{"formula": "clean Si(111)-2×2 with adatoms", "case": "gain peak (mostly the Si-H stretch of SiH bonded to four Si) in the infrared difference spectrum (after less before, reacting groups only, field normal to the surface, 20 cm-1 line width) of the step SnH4(g) → SnH3* + H* (at an adatom and the nearest rest atom (bare Si and bare Si)), simulation cell of 1.5 nm²", "xc": "r²SCAN+rVV10", "remark": "the product may have lower forms", "harmonic frequency [cm^-1]": 2119}
{"formula": "dried amorphous SiO2, with strained, exposed Si and 1.4 free OH per nm²", "case": "gain peak (mostly the antisymmetric Si-O stretch of O bonded to two Si) in the infrared difference spectrum (after less before, reacting groups only, field normal to the surface, 20 cm-1 line width) of the step O-H* + SiMe3(NMe2) → O-SiMe3* + HNMe2, 1.5 nm² cell", "xc": "r²SCAN+rVV10", "remark": "such values missed their lab check in r2SCAN+rVV10; one small patch, and a learned potential made the glass; the product may have lower forms", "harmonic frequency [cm^-1]": 1140}
{"formula": "β-Si3N4(0001) with 6.0 NH2 and 6.0 NH per nm²", "case": "band of the twist of CH2 bonded to C and Si (mixed with the rock of CH3 bonded to C; the lower in wavenumber of 2 such; one mode per cell) at the reacting site after the step N-H* + Si(nPr)Cl3 → N-Si(nPr)Cl2* + HCl, 1.5 nm² cell", "xc": "rev-vdW-DF2", "remark": "such values missed their lab check in r2SCAN+rVV10; the product may have lower forms", "harmonic frequency [cm^-1]": 977}